First-principles data

Calculations on the H3CO–Si–Si–NH2 surface dimer under +1% strain with Quantum ESPRESSO (PBE, equivalent core) yield a ΔEB(Si 2p) of the left atom of 0.85 eV and a right-atom Si 2p core level shift of 0.61 eV. Calculations on Cl–Si–Si–H dimers at +0.5% strain with Quantum ESPRESSO (PBE, equivalent core) yield a ΔEB(Si 2p) of the left atom of 0.75 eV and a right-atom Si 2p core level shift of 0.16 eV. Calculations on F–Si–Si(O)(O)–CH3 dimer (strain ε = −1%) with VASP (PBE, initial state) yield a ΔEB(Si 2p) of the left atom of 0.71 eV and a right-atom Si 2p core level shift of 1.13 eV. With r2SCAN ΔSCF with a full core hole, we obtain for the H3CO–Si(O)–Si–NH2 surface dimer a ΔEB(Si 2p) of the left atom of 1.19 eV and a right-atom Si 2p core level shift of 0.51 eV. Calculations on the Si dimer terminated by F on the left atom and H on the right at a strain of +2% with Quantum ESPRESSO (PBE, equivalent core) yield a ΔEB(Si 2p) of the left atom of 1.03 eV and a right-atom Si 2p core level shift of 0.10 eV. With Quantum ESPRESSO (PBE, equivalent core), we obtain for the H3CO–Si–Si–Br dimer under +1% strain a ΔEB(Si 2p) of the left atom of 0.77 eV and a right-atom Si 2p core level shift of 0.50 eV. Calculations on a +0.5% strained surface of HS–Si–O–Si(NH)–OH dimers with Quantum ESPRESSO (PBE, equivalent core) yield a ΔEB(Si 2p) of the left atom of 1.58 eV and a right-atom Si 2p core level shift of 1.87 eV. With Quantum ESPRESSO (PBE, equivalent core), we obtain for the Si(CH2)–O–Si dimer capped with H2N on the left and F on the right (+0.5% strain) a ΔEB(Si 2p) of the left atom of 1.57 eV and a right-atom Si 2p core level shift of 2.09 eV. Calculations on HO–Si–Si–H dimers at −1% strain with Quantum ESPRESSO (PBE, equivalent core) yield a ΔEB(Si 2p) of the left atom of 0.97 eV and a right-atom Si 2p core level shift of 0.21 eV.